First-principles data

CaRu2C2 in Fddd; DFT-r2SCAN; share of the positive part of the expansion at 300 K that modes with a negative Grüneisen parameter cancel, by r2SCAN 0.00 %; mean linear thermal expansion at 300 K in the full quasi-harmonic approximation by r2SCAN 5.8 10⁻⁶/K
WAlSi in Fdd2, spin-orbit: if heavy; Ziman's formula (on r2SCAN's electron-phonon coupling, with PBEsol's spin-orbit correction); rise of the phonon-limited resistivity with temperature at 300 K in r2SCAN, with any correction for spin-orbit coupling 0.388 % per K
SrAlSi in P-6m2; DFT-r2SCAN; volume 24.9 Å³ per atom
Y3In5O12 in Ia-3d; DFT-r2SCAN; share of the heat-carrying phonons' scattering that is by four-phonon collisions at 300 K by the Boltzmann equation in r2SCAN 5.0 %